Simulation summary

With r2SCAN + harmonic transition-state theory, we obtain for phosphorus diffusing interstitially in IrO2 (P42/mnm, tetragonal) (in the fastest direction, along [001], under 1 bar each of PH3 and H2, as if the solution stayed dilute and no compound formed) (remark: not checked against measurements; one saddle of the network is mostly a move of host atoms, with an assumed prefactor; reaching this path from the most stable site may cost more) a common logarithm of the permeability coefficient in atoms per metre per second at 100 °C of -32.3, a common logarithm of the permeability coefficient in atoms per metre per second at 400 °C of -7.8 and a common logarithm of the permeability coefficient in atoms per metre per second at 800 °C of 3.7.
With r2SCAN + harmonic transition-state theory, we obtain for chlorine diffusing interstitially in TiC (Fm-3m, cubic) (at rest Cl takes a site of C and pushes that atom out, under 1 bar each of HCl and H2, as if the solution stayed dilute and no compound formed) (remark: not checked against measurements; the lowest interstitial has a host atom off its site, which may take a high barrier to reach; the small cell strains the saddle, raising its energy; a lower path may have been missed) a common logarithm of the permeability coefficient in atoms per metre per second at 100 °C of -125.5, a common logarithm of the permeability coefficient in atoms per metre per second at 400 °C of -61.3 and a common logarithm of the permeability coefficient in atoms per metre per second at 800 °C of -31.5.
With PBEsol + harmonic transition-state theory on rescaled r2SCAN geometries and vibrations, we obtain for O migration by the interstitial mechanism in NiSi (Pnma) (in the fastest direction, along [010], under 1 bar each of H2O and H2, as if the solution stayed dilute and no compound formed) (remark: not checked against measurements) a common logarithm of the permeability coefficient in atoms per metre per second at 100 °C of -19.7, a common logarithm of the permeability coefficient in atoms per metre per second at 400 °C of -2.0 and a common logarithm of the permeability coefficient in atoms per metre per second at 800 °C of 6.3.
Calculations on N migration by the interstitial mechanism in RuO2 (P42/mnm) (at rest N takes a site of O and pushes that atom out, under 1 bar of N2, as if the solution stayed dilute and no compound formed) with PBEsol + harmonic transition-state theory on rescaled r2SCAN geometries and vibrations (remark: not checked against measurements; run without spin, though r2SCAN would give the crystal moments) yield a common logarithm of the permeability coefficient in atoms per metre per second at 100 °C of -47.7, a common logarithm of the permeability coefficient in atoms per metre per second at 400 °C of -18.2 and a common logarithm of the permeability coefficient in atoms per metre per second at 800 °C of -4.5.
With PBEsol + harmonic transition-state theory on rescaled r2SCAN geometries and vibrations, we obtain for B migration by the interstitial mechanism in ZrN (Fm-3m) (at rest B takes a site of N and pushes that atom out, under 1 bar each of B2H6 and H2, as if the solution stayed dilute and no compound formed) (remark: not checked against measurements) a common logarithm of the permeability coefficient in atoms per metre per second at 100 °C of -54.6, a common logarithm of the permeability coefficient in atoms per metre per second at 400 °C of -17.7 and a common logarithm of the permeability coefficient in atoms per metre per second at 800 °C of -0.5.
Calculations on fluorine diffusing interstitially in NiSi2 (Fm-3m, cubic) (under 1 bar each of HF and H2, as if the solution stayed dilute and no compound formed) with r2SCAN+rVV10 + harmonic transition-state theory on rescaled r2SCAN geometries and vibrations (remark: not checked against measurements) yield a common logarithm of the permeability coefficient in atoms per metre per second at 100 °C of -27.0, a common logarithm of the permeability coefficient in atoms per metre per second at 400 °C of -6.9 and a common logarithm of the permeability coefficient in atoms per metre per second at 800 °C of 2.6.
With RPBE + harmonic transition-state theory on rescaled r2SCAN geometries and vibrations, we obtain for C migration by the interstitial mechanism in WN (Pm-3m) (on the way C takes a site of N and pushes that atom out, under 1 bar each of CH4 and H2, as if the solution stayed dilute and no compound formed) (remark: not checked against measurements; a lower path may have been missed; reaching this path from the most stable site may cost more; beyond the dilute limit, so only a formal value) a common logarithm of the permeability coefficient in atoms per metre per second at 800 °C of -2.5.
With r2SCAN + harmonic transition-state theory, we obtain for helium diffusing interstitially in IrSi (Pnma, orthorhombic) (on the way He takes a site of Si and pushes that atom out, in the fastest direction, along [010], under 1 bar of He, as if the solution stayed dilute and no compound formed) (remark: not checked against measurements; the barrier within one plane is at rougher settings; one hop wasn't confirmed by a DFT saddle, so a barrier may be higher) a common logarithm of the permeability coefficient in atoms per metre per second at 100 °C of -45.2, a common logarithm of the permeability coefficient in atoms per metre per second at 400 °C of -17.8 and a common logarithm of the permeability coefficient in atoms per metre per second at 800 °C of -5.1.
With PBEsol + harmonic transition-state theory on rescaled r2SCAN geometries and vibrations, we obtain for fluorine diffusing interstitially in Mo2C (Pbcn, orthorhombic) (in the fastest direction, along [001], under 1 bar of F2, as if the solution stayed dilute and no compound formed) (remark: not checked against measurements) a common logarithm of the permeability coefficient in atoms per metre per second at 100 °C of 1.5, a common logarithm of the permeability coefficient in atoms per metre per second at 400 °C of 8.7 and a common logarithm of the permeability coefficient in atoms per metre per second at 800 °C of 12.1.
With PBEsol + harmonic transition-state theory on rescaled r2SCAN geometries and vibrations, we obtain for bromine diffusing interstitially in Ti5Si3 (P63/mcm, hexagonal) (in the fastest direction, along [001], under 1 bar of Br2, as if the solution stayed dilute and no compound formed) (remark: not checked against measurements; one saddle of the network is mostly a move of host atoms, with an assumed prefactor) a common logarithm of the permeability coefficient in atoms per metre per second at 800 °C of 6.3.
With r2SCAN+rVV10 + harmonic transition-state theory on rescaled r2SCAN geometries and vibrations, we obtain for nitrogen diffusing interstitially in PtAl2 (Fm-3m, cubic) (under 1 bar each of NH3 and H2, as if the solution stayed dilute and no compound formed) (remark: not checked against measurements; the lowest interstitial has a host atom off its site, which may take a high barrier to reach; in the undisturbed crystal it would dissolve less, bind to vacancies much more strongly and perhaps move faster) a common logarithm of the permeability coefficient in atoms per metre per second at 100 °C of -7.2 and a common logarithm of the permeability coefficient in atoms per metre per second at 400 °C of 6.8.